surface reaction acac* → CH₃C(O)CHC(CH₂)O* + H* on Ni₂Al₃(101̄1), Al termination, acac: acetylacetonate by harmonic transition-state theory on r2SCAN+rVV10//rev-vdW-DF2 (remark: the same calculation in rev-vdW-DF2 missed its lab check on barriers) -> log10 of the forward rate constant in s⁻¹ (200 °C) 4.3, log10 of the forward rate constant in s⁻¹ (300 °C) 5.7, log10 of the forward rate constant in s⁻¹ (400 °C) 6.7, log10 of the backward rate constant in s⁻¹ (300 °C, per site at unit coverages) -1.2
the reaction cyclo[C(CH2CH3)CH2CH2CH2CH]* → cyclo[C(CH2CH3)CH2CH2CHCH]* + H* on Al-terminated NiAl(100) by harmonic transition-state theory on r2SCAN+rVV10//rev-vdW-DF2 (remark: the same calculation in rev-vdW-DF2 missed its lab check on barriers) -> log10 of the forward rate constant in s⁻¹ (200 °C) 4.9, log10 of the forward rate constant in s⁻¹ (300 °C) 6.4, log10 of the forward rate constant in s⁻¹ (400 °C) 7.4, log10 of the backward rate constant in s⁻¹ (300 °C, per site at unit coverages) 2.2, log10 of the reaction probability per collision from the gas (300 °C) 0.0
surface reaction cyclo[C(CH₂CH₃)(SiH₃)CHCHCHCH]* → (EtCp)* + SiH₃* over Ni/Si-terminated NiSi(010), axis setting b < a < c by harmonic transition-state theory on optB88-vdW//rev-vdW-DF2 (remark: the same calculation in rev-vdW-DF2 missed its lab check on barriers) -> log10 of the forward rate constant in s⁻¹ (200 °C) 0.3, log10 of the forward rate constant in s⁻¹ (300 °C) 2.6, log10 of the forward rate constant in s⁻¹ (400 °C) 4.3, log10 of the reaction probability per collision from the gas (300 °C) 0.0
CH₃OH* → CH₃* + OH* on PF₃/Ir(111) (PF₃ precoverage = 2.9 nm⁻²), 1.03 nm² cell by harmonic transition-state theory on r2SCAN+rVV10//rev-vdW-DF2 (remark: the same calculation in rev-vdW-DF2 missed its lab check on clean surfaces' barriers) -> log10 of the forward rate constant in s⁻¹ (200 °C) -7.7, log10 of the forward rate constant in s⁻¹ (300 °C) -4.0, log10 of the forward rate constant in s⁻¹ (400 °C) -1.4, log10 of the backward rate constant in s⁻¹ (300 °C, per site at unit coverages) -5.8, log10 of the reaction probability per collision from the gas (300 °C, if the layer doesn't block it) -12.9